Calculated properties

With r2SCAN molecular dynamics, we obtain for one impact of a neutral 25 eV Br atom on bare Si(100), with buckled dimers (p(2×2)) (incident along the normal, on a line that passes 1.79 Å from Si at the top and 0.84 Å from Si 1.4 Å below the top, slab at 0 K) (remark: not checked against measurements; a longer run might end differently; one trajectory, not a mean) a relaxed depth of the retained Br under the host's uppermost atom, negative when above of -1.8 angstrom, a N_broken, slab bonds still broken between remaining atoms after relaxing of 2 and a post-relaxation number of new bonds between the remaining slab atoms of 3.